Formula; Symmetry; Case; Theory; Result
La3Hf4N3; P21/c; -; DFT (r2SCAN); calculated band gap 0.00 eV
PdIn2GeTe5; P1; -; r2SCAN+rVV10; volume 30.0 Å³/atom
In2TaO5; P2/c; -; DFT (r2SCAN); "density 7.58 g/cm³; energy above competing phases 76 meV/atom; cohesive energy 5.65 eV/atom"
PbYbSnTe3; P3m1; -; r2SCAN+rVV10; "shear modulus 27 GPa; Young's modulus 67 GPa"
CaPb(AsO4)2; I-4m2; -; DFT (r2SCAN); volume 13.0 Å³/atom
PtWSe3; P21/c; -; r2SCAN+rVV10; formation energy -0.45 eV/atom
HfMnSiH; Pnma; non-spin-polarized; DFT (r2SCAN); volume 11.4 Å³/atom
CuFeRu2O6; R3; -; r2SCAN+U; "largest atomic moment 3.80 μB; magnetisation 0.11 T; size of the spin polarisation at Fermi level 100 %; lead of parallel spins over the best other order -21 meV per magnetic atom"